{"compound": "trigonal ordered Cd₀.₅Hg₀.₅S", "space_group": "P3m1, trigonal", "system": "(112̄0)-oriented surface, 10.4-Å-thick slab", "method": "HSE12s", "remark": "doubtful: it includes the strain energy of another functional's geometry", "surface energy σ [J m⁻²]": 0.30}
{"compound": "tetragonal ordered CdS₀.₅Se₀.₅", "space_group": "I4̄2d, tetragonal", "method": "DFT-HSE06", "E_f [eV/atom]": -0.75}
{"compound": "Sr2MgPt2Sn3", "space_group": "Cm", "system": "(010) surface, 8.8 Å film", "method": "vdW-DF3-opt1", "remark": "doubtful: it includes the strain energy of another functional's geometry", "surface energy σ [J m⁻²]": 1.03}
{"compound": "orthorhombic CaLiAs", "space_group": "Pnma, orthorhombic", "system": "(001)-oriented surface, 3.9-Å-thick slab", "method": "DFT-PBEsol", "calculated band-gap energy [eV]": 0.96}
{"compound": "monoclinic CuPdP₂O₇", "space_group": "C2, monoclinic", "system": "fluorine atom occupying an oxygen lattice site (site 3 of 4), substituted fraction x = 1/21", "method": "DFT-HSE06", "remark": "not the ground state; doubtful: it includes the strain energy of another functional's geometry", "energy of substitution [eV]": 0.08}
{"compound": "monoclinic Sn₂IrMn₂Sc₃Ge", "space_group": "Pm, monoclinic", "method": "DFT-r2SCAN", "average nearest-neighbor distance around Ge (CN = 9) [angstrom]": 2.777, "average nearest-neighbor distance around Sn (CN = 9) [angstrom]": 2.856}
{"compound": "tetragonal Sn₄Au₃AgLa₂", "space_group": "P4̄m2, tetragonal", "system": "neutral gold vacancy (4-fold site), relative to the pure elements, supercell of 30 atoms", "method": "DFT-PBEsol", "formation energy [eV]": 1.10}
{"compound": "tetragonal GaIr₃Y₂Si₄", "space_group": "P4̄m2, tetragonal", "system": "cadmium atom occupying a gallium lattice site, substituted fraction x = 1/4", "method": "r2SCAN-L", "DOS near EF (about ±0.4 eV) [states/eV per atom]": 0.459}
{"compound": "monoclinic ReTl₂Cl₂Br₄", "space_group": "C2/m, monoclinic", "system": "(001)-oriented surface, 5.9-Å-thick slab", "method": "DFT-r2SCAN", "remark": "not the ground state", "surface energy σ [J m⁻²]": 0.07}
{"compound": "tetragonal ordered Mg₀.₂Cd₀.₈Se", "space_group": "I4̄, tetragonal", "system": "(100)-oriented surface, 14.4-Å-thick slab", "method": "DFT (LDA)", "electron affinity [eV]": 5.22}
{"compound": "tetragonal Li₃PO₄", "space_group": "I4̄2m, tetragonal", "method": "PBEsol+D3(BJ)", "effective mass of electrons [m0]": 0.62}
{"compound": "tetragonal NiTi₂B₂", "space_group": "P4/mbm, tetragonal", "system": "manganese atom occupying a nickel lattice site, substituted fraction x = 1/8", "method": "PET-OMat-S (machine-learned potential)", "energy of substitution [eV]": -0.06}
{"compound": "triclinic ThCs₂H₂S₄", "space_group": "P1̄, triclinic", "system": "(110)-oriented surface, 13.1-Å-thick slab", "method": "HSE12s", "electron affinity [eV]": 1.90}
{"compound": "Mg3ScNi4", "space_group": "P4/mmm", "system": "(110) surface, 8.7 Å film", "method": "GAM", "DOS near EF (about ±0.2 eV) [states/eV per atom]": 0.518}
{"compound": "tetragonal Cu₉Ag", "space_group": "P4/mmm, tetragonal", "system": "(101)-oriented surface, 5.1-Å-thick slab", "method": "DFT-HSE06", "calculated band-gap energy [eV]": 0.00}
{"compound": "hexagonal Ni₂Si", "space_group": "P6̄2m, hexagonal", "system": "arsenic atom occupying a silicon lattice site (11-fold site), substituted fraction x = 1/9", "method": "r2SCAN+rVV10", "energy of substitution [eV]": 0.91}
{"compound": "tetragonal Ga₅CoEr", "space_group": "P4/mmm, tetragonal", "system": "neutral gallium vacancy (12-fold site), cell size N_atoms = 28", "method": "DFT-HSE06", "DOS near EF (about ±0.4 eV) [states/eV per atom]": 0.251, "spin polarisation of the electronic states near the Fermi level [%]": -13.71, "M_tot per cell [μB]": 14.72, "maximum site-projected spin moment [μB]": 3.021}
{"compound": "spinel Ni₂GeO₄", "method": "r2SCANh", "calculated widest band gap in the vicinity of the Fermi level [eV]": 3.348, "calculated HOMO-LUMO energy gap ΔEHL [eV]": 3.348, "maximum site-projected spin moment [μB]": 1.703, "experiment": "ordered moment 2.2 μB (cubic, for Ni, 4.2 K)"}
{"compound": "Au14ZnIn", "space_group": "P4/mmm", "method": "DFT-PBEsol", "DOS near EF (about ±0.4 eV) [states/eV per atom]": 0.316}
{"compound": "monoclinic Hg₂BaCs₂S₄", "space_group": "C2/m, monoclinic", "method": "DFT-PBEsol", "G_VRH [GPa]": 12.29, "VRH-averaged elastic modulus E [GPa]": 31.08, "highest Γ-point phonon frequency of the simulation cell [1/cm]": 277.5, "ν_VRH": 0.264, "polycrystalline longitudinal sound velocity [km s⁻¹]": 2.640, "transverse wave speed cT in a polycrystalline solid [km s⁻¹]": 1.495}
{"compound": "hexagonal ZnBaCO₃F₂", "space_group": "P6₃/m, hexagonal", "system": "selenium atom occupying a fluorine lattice site, substituted fraction x = 1/12", "method": "DFT-r2SCAN", "M_tot per cell [μB]": 1, "maximum site-projected spin moment [μB]": 0.517}
{"compound": "rhombohedral CuAuBa₂", "space_group": "R3m, rhombohedral", "system": "(112̄0)-oriented surface, 11.4-Å-thick slab", "method": "DFT-PBEsol", "surface energy σ [J m⁻²]": 0.58}
{"compound": "tetragonal NiSrGe₃", "space_group": "I4mm, tetragonal", "method": "TM", "remark": "doubtful: it includes the strain energy of another functional's geometry", "E_f [eV/atom]": -0.53}
{"compound": "monoclinic AgLa₃O₆", "space_group": "P2/m, monoclinic", "system": "lutetium atom occupying a lanthanum lattice site (6-fold site), substituted fraction x = 1/12", "method": "DFT-HSE06", "remark": "doubtful: it includes the strain energy of another functional's geometry", "energy of substitution [eV]": 0.22}
{"compound": "Hf2TiNi", "space_group": "P4/mmm", "system": "(110) surface, 6.6 Å film", "method": "DFT-HSE06", "DOS near EF (about ±0.2 eV) [states/eV per atom]": 0.915}
{"compound": "PdMnO₄", "system": "chlorine atom occupying an oxygen lattice site (next to 2 Mn and 1 Pd) in a sheet, substituted fraction x = 1/24", "method": "DFT-HSE06", "remark": "not the ground state; doubtful", "calculated widest band gap in the vicinity of the Fermi level [eV]": 1.551}
{"compound": "tetragonal CdMg₂N₂", "space_group": "I4/mmm, tetragonal", "system": "(110)-oriented surface, 8.8-Å-thick slab", "method": "DFT-r2SCAN", "surface energy σ [J m⁻²]": 0.64}
{"compound": "1T-HfS₂", "system": "2D sheet, 1 ML", "method": "PET-OMAD-S+D3(BJ) (machine-learned potential)", "cleavage energy [J m⁻²]": 0.65}
{"compound": "hexagonal CoTi₆Sb₂", "space_group": "P6̄2m, hexagonal", "system": "neutral antimony-on-titanium antisite (14-fold site), cell size N_atoms = 27", "method": "DFT (LDA)", "DOS near EF (about ±0.4 eV) [states/eV per atom]": 0.917}
{"compound": "hexagonal TiCuGe", "space_group": "P6₃mc, hexagonal", "method": "r2SCAN+SOC", "remark": "doubtful: it includes the strain energy of another functional's geometry", "E_f [eV/atom]": -0.43}
{"compound": "Cd2SiO4", "space_group": "Fddd", "system": "(001) surface, 14.8 Å film", "method": "DFT-r2SCAN", "electron affinity [eV]": 5.11}
{"compound": "monoclinic Rb₂HOBr", "space_group": "P2₁/m, monoclinic", "system": "(010)-oriented surface, 8.8-Å-thick slab", "method": "PBEsol+D3(BJ)", "electron affinity [eV]": 1.57}